orthorhombic IrRhY (Imma) was studied in r2SCAN, where its reflectance (450 nm) equals 64 %, its reflectance (550 nm) equals 64 %, its reflectance (633 nm) equals 69 % and its reflectance (650 nm) equals 69 %. Within r²SCAN with spin–orbit coupling, monoclinic NaO<sub>4</sub>RbZn<sub>3</sub> (Cm) is found to have a valence spin splitting of 0.00 meV and a conduction spin splitting of 0.00 meV. orthorhombic Bi<sub>2</sub>HfZr<sub>3</sub> (Cmmm) was studied in r2SCAN, where its mean Bader charge (Hf) equals 0.30 e, its mean Bader charge (Zr) equals 0.77 e and its mean Bader charge (Bi) equals -1.30 e. Within r²SCAN with spin–orbit coupling, cubic InIrMgTi (F-43m) is found to have a r2SCAN gap with the coupling of 0.91 eV. Bi2Cu2ScO4S2 (I4/mmm) was studied in r²SCAN+rVV10, where its interband ε2 (3 eV) equals 2.0 and its interband ε2 (5 eV) equals 6.1. orthorhombic RuS<sub>4</sub>Ta (Pmn2<sub>1</sub>) was studied in r²SCAN+rVV10, where its electrons per atom (filled shells, Ru 4d) equals 6.7, its band centre from the Fermi level (filled shells, Ru 4d) equals -2.96 eV, its electrons per atom (filled shells, Ta 5d) equals 3.7, its electrons per atom (filled shells, S 3p) equals 4.4 and its band centre from the Fermi level (filled shells, S 3p) equals -3.29 eV. Within r2SCAN, monoclinic Ca<sub>4</sub>GaIr (C2/c) is found to have a unscreened plasma energy of free electrons of 2.14 eV, a least unscreened plasma energy over polarisations of 1.96 eV, a lowest plasmon of 10.79 eV, a plasmonic quality −ε1/ε2 at 633 nm of 0.52, a sunlight absorbed by an opaque piece of 42 % and a daylight through a 10 nm film of 40 %. Within r2SCAN, monoclinic As<sub>2</sub>BiPd (C2/m) is found to have an absorption of a small sphere in water (400 to 700 nm) of 13 μm²/μm³ and an absorption of a small sphere in water (700 to 1350 nm) of 6.0 μm²/μm³. Within r2SCAN, rhombohedral La<sub>2</sub>Pd<sub>9</sub>Sr (R-3m) is found to have a quadrupole coupling size (La) of 14.9 MHz and a highest NQR line (La) of 3.19 MHz. Within r2SCAN, LaCuO3 (R-3c) is found to have a shear modulus of 67.9 GPa, a Young's modulus of 180 GPa, a Poisson ratio of 0.33, a density of 7.24 g/cm³, a hydrostatic bulk modulus of 176 GPa and a universal anisotropy index of 0.49. orthorhombic Ag<sub>5</sub>Au<sub>2</sub>In (Pbam) was studied in r2SCAN, where its states at Fermi level with spin-orbit coupling equals 0.25 per eV per atom. Within r2SCAN, cubic SSc<sub>3</sub>Se<sub>3</sub> (I4<sub>1</sub>32) is found to have an interband ε2 (3 eV) of 7.2 and an interband ε2 (5 eV) of 8.0. Within r2SCAN, orthorhombic Ni<sub>2</sub>ScSn<sub>2</sub>V (Pmn2<sub>1</sub>) is found to have a quadrupole coupling size (V) of 2.40 MHz and a highest NQR line (V) of 0.509 MHz. Mg3Zr2Ti2 (Cmmm) was studied in r2SCAN, where its states at the Fermi level equals 0.51 per eV per atom. Within r2SCAN, Sr4TiRuO8 (Cmmm) is found to have a distance to the next valence band of its spin of 0.58 eV. triclinic FrSSe<sub>2</sub>Sn (P-1) was studied in r²SCAN+rVV10, where its mean Bader basin volume (Fr) equals 42.5 Å³, its mean Bader basin volume (Sn) equals 18.1 Å³, its mean Bader basin volume (Se) equals 35.6 Å³ and its mean Bader basin volume (S) equals 32.1 Å³.